| crystal | space group | case | functional | result |
|---|---|---|---|---|
| Ru2O3 | C2/m | - | DFT-r2SCAN | mean atomic volume 10.8 Å³ per atom |
| Cd4MgIn3 | R-3m | - | PET-OMat-S (machine-learned potential) | minimum optical phonon frequency ω_min at the Γ point (imaginary modes negative) 11.71 cm-1 |
| TiLi2Br6 | P-31m, #162 | - | rev-vdW-DF2 | orientationally averaged effective hole mass (harmonic average) 0.834 m_e; G_VRH 9.87 GPa; VRH Young's modulus 24.72 GPa; C11 43.89 GPa; C12 12.52 GPa |
| Hf4Se3Te5 | - | 2D sheet | DFT (LDA) | WF 5.01 eV |